Simulation summary

HSE06, as a correction to r2SCAN run on M-samarium orthotantalate, (010) face, against: SiC (remark: 4f levels left out) finished: HSE06 depth of the valence band maximum below the vacuum level = 8.35 eV, depth of the HSE06 conduction band minimum below the vacuum level = 2.67 eV
r2SCAN+rVV10 run on Ni6SiTe2 in I4mm finished: cell volume per atom = 14 A^3/atom
r²SCAN run on ScZr3C2 in P-3m1 finished: cell volume per atom = 17 A^3/atom
r2SCAN+U run on rhombohedral AlFeO3 in R-3 finished: O vacancy formation energy E_vac at the surface = 3.36 eV
r²SCAN run on trigonal caesium nitrite in P3121, (10-10) face finished: specific surface energy = 0.2 J/m^2
r2SCAN+rVV10 run on SrCa2Ru2O7 in Cmc21 finished: crystallographic density D_x = 5.41 g/cc, formation energy ΔE_cp relative to the most competing phases = 15 meV per atom, cohesive energy = 5.61 eV per atom, DOS at the Fermi level = 0.25 per eV per atom
GGA-PBEsol run on orthorhombic MoNbN3 in Cmcm finished: magnetization M = 0.0 μ_B/atom
r2SCAN+U run on SrNi5Co2O14 in P-1 finished: magnetization M = 0.0 μ_B/atom
HSE run on monoclinic AlGa3O6 in Cm finished: cell volume per atom = 10 A^3/atom
r²SCAN run on rhombohedral PtRu2 in R-3m, (0001) face (remark: on (0001), next to Pt) finished: dissociative adsorption barrier of gas-phase H2O (r2SCAN) = 0.96 eV, energy barrier for H2O dissociation from the molecularly adsorbed state (r²SCAN) = 1.20 eV, transition-state energy E_TS for dissociative adsorption of H2O (r²SCAN) = 0.96 eV, r2SCAN dissociative adsorption energy of H2O (adjacent fragments) = 0.73 eV
r²SCAN run on CuBS2 in P21 finished: shear modulus of elasticity = 69 GPa, modulus of elasticity in tension = 173 GPa
r²SCAN run on trigonal Sn2In9ZnAg3Ni5 in P3m1 finished: B_0 = 92 GPa
r²SCAN run on Ti8Ga4Ge12H in Cm, no spin finished: cell volume per atom = 15 A^3/atom
r²SCAN run on Zn2B9N9 in P-62m, no spin finished: ΔH_f = -1.2 eV per atom
r2SCAN+U+rVV10 run on triclinic TlFeCO6Se in P1, (01-2) face (remark: may be polar) finished: specific surface energy = 0.4 J/m^2
GGA-PBEsol run on rhombohedral Pt7OsRu8VSc15 in R3m, (10-17) face finished: specific surface energy = 2.1 J/m^2
r²SCAN run on orthorhombic SnBa3Ge3Se in Fmm2 finished: crystallographic density D_x = 5.26 g/cc, cohesive energy = 4.02 eV per atom
r²SCAN run on SrZn2(AsO4)2 in P21/c finished: theoretical E_g^dir = 3.76 eV
r²SCAN run on monoclinic Ta2HfZnO8 in C2/c finished: magnetization M = 0.0 μ_B/atom
r²SCAN run on tetragonal SnTi2O6 in P42/mnm, (110) face finished: ionization potential = 7.9 eV
r2SCAN+rVV10 run on orthorhombic Zn3O2H2Se2 in Fdd2 finished: cell volume per atom = 15 A^3/atom
RPBE run on YB2C2 in P4/mbm, (001) surface, slab: large finished: ΔE_H (RPBE) = -1.27 eV
r²SCAN run on ReB2-type WB2 in P63/mmc finished: shear modulus of elasticity = 275 GPa, modulus of elasticity in tension = 642 GPa
r²SCAN run on TaIrAu in Pnma finished: B_0 = 253 GPa